Calculated properties

1. RhAlI6 (C2): r2SCAN+D3(BJ) energy of formation -0.8 eV/atom
2. NiGa2Se4 (P-42m): HSE06 (remark: doubtful: the run may have ended in a false, metastable or unconverged electronic or spin state; without LO-TO splitting) top optical phonon 312 cm-1
3. Lu3ScC2F4 (Cm): PBEsol calculated smallest direct gap 0.976 eV
4. ordered Ga0.75Al0.25P0.5Sb0.5 (Cmm2): B3LYP calculated band gap 1.2 eV
5. ScAlO2Cl2 (Pmm2): HSE06+BSE binding energy of the lowest direct exciton 1.363 eV, energy of the lowest bright exciton 4.257 eV, refractive index at 589 nm with excitons 1.904
6. CuAu3Ag8 (C2/m): r2SCAN+D3(BJ)+SOC energy of formation 0.0 eV/atom
7. MgSc2Ti (P4/mmm): PBEsol+DMFT calculated band gap 0.0 eV
8. Pd5Ge (C2/m): r2SCAN lowest optical phonon at the zone centre (negative if imaginary) 68.44 cm⁻¹
9. Mo6PtIr (Pm-3): HSE06 density of states within about 0.2 eV of the Fermi level 0.896 states/eV per atom
10. ordered H2Mg0.5Cd0.5O2 (P1): MACE-MPA-0 (machine-learned potential) transverse speed of sound in a polycrystal 2.543 km/s, elastic Debye temperature 403.9 K
11. Ta3CN2 (Cm): r2SCAN density 14.69 g/cm³, mean distance to the nearest neighbour 2.227 Å, lattice constant a 7.711 Å, lattice constant b 2.973 Å, lattice constant c 5.890 Å, β of the conventional cell 102.7 °
12. Ba2AlNbO6 (barium aluminum niobate) (Fm-3m), uniaxial strain ε = +1% along [111]: PBEsol (remark: without LO-TO splitting) top optical phonon 753 cm-1
13. ordered Cs1.5Rb0.5CuP (Pm): r2SCAN lowest optical phonon at the zone centre (negative if imaginary) 35.05 cm⁻¹
14. NiSi (nickel monosilicide) (P63/mmc): HSE06 density of states within about 0.2 eV of the Fermi level 0.310 states/eV per atom, mean Fermi velocity 9.461 10⁵ m/s
15. KScO2 (P63/mmc), on the lattice of RbScO2: DD-RSH-CAM calculated smallest direct gap 6.741 eV
16. TiO3 (R-3m): r2SCAN (remark: doubtful) mean distance to the nearest neighbour 1.924 Å, mean distance from the Ti site to its 6 nearest neighbours 1.924 Å